Formula  Space group  Theory  Remark  Transverse speed of sound in a polycrystal [km/s]  Elastic Debye temperature [K]
Pd3Te2Se2  Cm  DFT (r2SCAN)  -  1.696  204.2
Li2AlGaSeTe3  P1  MACE-MPA-0+D3(BJ) (machine-learned potential)  -  1.784  198.2
Al6Rh2CoRu3  #65  DFT (r2SCAN)  -  3.998  563.0
Ca7Ba2Se3Te6  #8  PET-MAD-S 1.6 (machine-learned potential)  -  2.364  244.3
PtTiSn2S4Te4  #8  PET-MAD-S 1.6 (machine-learned potential)  -  1.601  179.0
AgLiK2Rb2As2  #2  MACE-MPA-0 (machine-learned potential)  -  1.600  167.4
Ti4Fe2Ir4Pd2ZnGa3  Fmm2  MACE-MPA-0 (machine-learned potential)  -  2.195  304.2
Ca2RbCsH6  #225  DFT (r2SCAN)  -  2.795  343.4
VAlGa2Mg2S6Se2  #8  MACE-MPA-0 (machine-learned potential)  -  2.442  282.6
BiCe2Li6As3  #8  PET-OMat-S (machine-learned potential)  -  2.581  312.7
Mn4Sr2SiGe3  #38  SevenNet-l3i5 (machine-learned potential)  doubtful: it relaxed to a cell whose proportions differ from the given one's by over 8%  2.500  309.6
Hf3TaMn4  P4/mmm  DFT-PBEsol  -  2.494  337.7
FeMn3Ca2C4  #5  PET-OMat-S (machine-learned potential)  -  3.801  560.8
NbTaAlScO8  #8  SevenNet-l3i5+D3(BJ) (machine-learned potential)  -  3.308  471.4
W3VC4  #42  PET-OMat-S (machine-learned potential)  -  4.271  647.9
Ru8SiGe7  #146  DFT-PBEsol  -  3.020  417.4
ZrTi5BSb2  Amm2  PET-OMat-S (machine-learned potential)  -  3.395  432.0
Fr2Li2ZnHgSe4  C222  PET-MAD-S 1.6 (machine-learned potential)  -  1.723  185.1
W2Nb3TaHf2Si4  #6  PET-OMAD-S (machine-learned potential)  -  2.712  357.8
MnFe2CuTe4  P-42m  MACE-MPA-0 (machine-learned potential)  not the ground state; doubtful: it relaxed to a cell whose proportions differ from the given one's by over 8%  1.583  175.3
In5Sb2PS3  #25  PET-OMat-S (machine-learned potential)  -  1.730  179.9
Ga5InZn2Sr2  #5  PET-OMat-S (machine-learned potential)  -  1.921  226.4
GaInCo4Y4  #83  PET-OMat-S (machine-learned potential)  -  2.271  282.4
Co2NiPt7Cu6  P1  EAM (force field)  -  1.864  267.1
Ag2PdCr  #123  DFT-PBEsol  -  2.293  306.5
Cu6Pt5PdNi2Co2  #1  PET-OMat-S (machine-learned potential)  -  2.143  303.9
PdTi4Hf2Sb  #6  DFT (r2SCAN)  -  2.625  332.2
Co8Si  I4/mmm  DFT-PBEsol  -  3.532  538.9
GaIn3K4S8  #1  MACE-MPA-0 (machine-learned potential)  -  2.094  225.8
Cu12Al3Ti  #42  PET-MAD-S 1.6 (machine-learned potential)  -  2.861  413.6
Ir4SbAs3Te4  #1  MACE-MPA-0 (machine-learned potential)  -  2.672  320.3
MoNb2Ti3Si2  #5  PET-MAD-S 1.6 (machine-learned potential)  -  3.419  454.9